First-principles data

Formula	Method	Remark	Maximum possible log10 k∞ at 200 °C, k∞ in s⁻¹	Maximum possible log10 k∞ at 300 °C, k∞ in s⁻¹	Maximum possible log10 k∞ at 400 °C, k∞ in s⁻¹
gas-phase reaction TiCl3(OH) → TiCl2(OH) + Cl	a collision-limit estimate on ωB97M(2)//PBE0-D3(BJ)	not checked against measurements	-25.1	-17.8	-12.7
gas-phase reaction Fe(iPrCp)2 → Fe(iPrCp) + iPrCp	a collision-limit estimate on CCSD(T)//PBE0-D3(BJ)	not checked against measurements; a ground state's spin is unsure	-31.3	-21.7	-15.0